LDA predicts that Cu2ZnPbS4 (space group #121) (remark: doubtful: it includes the strain energy of another functional's geometry) has an energy of formation of -0.4 eV/atom.
RPA@r²SCAN predicts that Zr2CoZn (space group #123) (remark: not the ground state; doubtful) has an energy of formation of -0.3 eV/atom.